DFT results

[RPBE//rev-vdW-DF2] CH3Br* scission to CH3* + Br* on Si-terminated ZrSi2 (021) (axis convention c < a < b) (remark: not checked against measurements): reaction energy with each species adsorbed separately = -2.10 eV
[r2SCAN on HSE06 geometries] HfSiO4 in No. 141, B-on-Si substitution neighboring a P-on-Si substitution, charge -1, spin 1/2, about C1 symmetry, nucleus: B with 4 O at 1.50 to 1.51 Å, part of the defect, 3.79 Å from the atom with the most spin (remark: this charge is never the stable one; in a test radical the isotropic part was over 25% off the all-electron value): isotropic hyperfine parameter a for ¹¹B = -0.07 MHz, b(¹¹B) (A∥ = a + 2b) = 0.29 MHz
[r2SCAN+rVV10] glassy Na2Si2O5, one triplet O2 molecule, lowest-energy interstitial site of one cell, centre 2.87 Å from the nearest pristine host atom, shortest contact with the host O···Na 2.55 Å, static configuration (remark: a learned potential made the glass; bonds of the glass change; the search can miss sites where the gas takes an electron or reacts): guest harm. vib. freq. (highest, glass fixed) = 1570 cm-1, 2nd highest harmonic eigenfrequency of the guest with the glass immobilised = 130 cm-1, rigid-host harmonic frequency ω of guest mode 3 (in descending order of frequency) = 120 cm-1, 4th highest harmonic frequency from the guest-only partial Hessian = 80 cm-1, 5th highest harmonic frequency from the guest-only partial Hessian = 50 cm-1, 6th highest harmonic frequency from the guest-only partial Hessian = 50 cm-1
[r2SCAN on HSE06 geometries] monoclinic ZrO2 in P21/c, Cl on O's site next to Sc on Zr's site, charge -1, spin 1/2, on the O site with 3 Zr at a mean 2.09 Å, about C1 symmetry, nucleus: Zr with 7 O at 2.07 to 2.28 Å, 3.14 Å from the atom with the most spin: spin density integrated over the atom's Voronoi cell = 0.172 electrons